DFT results

r2SCAN gives Hf2SnTiO8 (space group I-42m) (remark: doubtful) an electron effective mass m* of 1.62 mₑ.
PBE gives EuZnAlP2 (space group P2_1/m) a volume of 19.9 A^3/atom.